First-principles data

optB88-vdW//r2SCAN+rVV10 run on clean ruthenium (0001) surface, tris(tert-butoxy)(hydroxy)silane adsorbed on a full inhibitor layer of butanethiol (bound by BuSH → C4H9S* + ½ H2; 5.7 per nm²), less one molecule per cell,, 1.57 nm² supercell (remark: not checked against measurements) finished: energy of molecular adsorption, with negative values meaning bound = -1.04 eV
r2SCAN+rVV10 run on bare TiN(100), bis(N,N'-diisopropylacetamidinato)manganese adsorbed on a full inhibitor layer of aniline (bound by aniline → C6H6N* + ½ H2; 4.5 per nm²), 1.78 nm² cell (remark: not checked against measurements) finished: energy of molecular adsorption, with negative values meaning bound = -0.72 eV